Computed values

compound & system & method & remark & result \\
\hline
wurtzite-structure ZnO with 12.5% cation-site occupancy by gallium and 6.25% charge-compensating metal-site vacancies & stress-free, Zn$_{39}$Ga$_6$O$_{48}$ SQS supercell, one configuration & r²SCAN & the same calculation in r2SCAN+rVV10 missed its lab check & ε$_∞$,⊥ 4.07; ε∞ (E ∥ c) 4.13 \\
m-hafnium dioxide & pair made of a silicon atom occupying a hafnium lattice site and a titanium atom occupying a hafnium lattice site, charge -1, spin 1/2, about C1 symmetry, nucleus: O with 1 Ti at 2.07 Å and 3 Hf at 2.17 to 2.26 Å, 2.07 Å from the atom with the most spin & r²SCAN on HSE06 geometries & - & local spin population from Voronoi analysis 0.007 electrons \\
*CH$_3$OH → *CH$_3$O + *H on CO*-precovered Ru(0001), 9.8 CO* nm⁻² & 1.02 nm² surface supercell & r²SCAN+rVV10//rev-vdW-DF2 & not checked against measurements & energy change of the surface reaction, each species adsorbed on its own -0.48 eV \\
amorphous In-Ga-Zn-O (In:Ga:Zn = 5:1:6) & In atom (bonded to 4 O and 1 H; to 5 O without the defect; 2.09 Å from the defect) at an O vacancy holding one H (charge +1; as H on metal; the missing O was bonded to 2 In and 2 Zn; nearest metals Zn at 2.0 Å, In at 2.1 Å, In at 2.1 Å, Ga at 3.7 Å and Ga at 3.7 Å) & r²SCAN & such values missed their lab check, which had only other elements; a learned potential made the glass; includes a lasting rearrangement of the glass & ¹¹⁵In NQCC (C_Q) -169 MHz; electric field gradient asymmetry parameter 0.17 \\
gallium(III) nitride & iridium atom occupying a gallium lattice site, charge 0, spin 1, about Cs symmetry, nucleus: Ga with 4 N at 1.94 to 1.97 Å, 3.26 Å from the atom with the most spin & r²SCAN on HSE06 geometries & - & C$_Q$(⁶⁹Ga) 6.70 MHz; local spin population from Voronoi analysis 0.005 electrons \\
single Co adatom on a coherently strained Ni bilayer on a substrate of Cu(111) & - & r²SCAN+rVV10 & this method missed its lab check on metal adatoms; the added element's arrangement is assumed & adsorption energy referenced to the isolated gas-phase atom (negative if bound) -3.632 eV \\
amorphous Ga-Zn oxide (Ga:Zn = 1:5) & O atom (of a hydroxyl; neighbours Zn at 1.99 Å (which has 4 O), Zn at 2.09 Å (4 O), Zn at 2.10 Å (4 O); H at 0.968 Å; 0.97 Å from the defect) at interstitial H (charge +1; as a hydroxyl; nearest metals Zn at 2.4 Å, Zn at 2.6 Å, Zn at 2.6 Å, Zn at 3.0 Å and Ga at 3.0 Å), 1 eV broadening, energy scale calibrated to ZnO's measured peak & LAK with a full core hole on r²SCAN geometries & such values missed their lab check; a learned potential made the glass & O K-edge XANES onset energy at σ = 0.25 Mb 532.90 eV; centroid energy of the O K-edge absorption spectrum between 528 and 548 eV 539.02 eV; photon energy at the only peak of the oxygen K-edge X-ray absorption spectrum 535.6 eV \\
corundum (aluminium oxide) & nickel interstitial, spin-polarized, total moment 1 μB at charge state -1 and 0 μB at charge state -2 & HSE06 & one charge is never the lowest (negative U) & configuration coordinate displacement ΔQ for the -1/-2 transition 4.24 amu^½ Å; peak atomic displacement for the -1/-2 charge-state pair 0.65 Å \\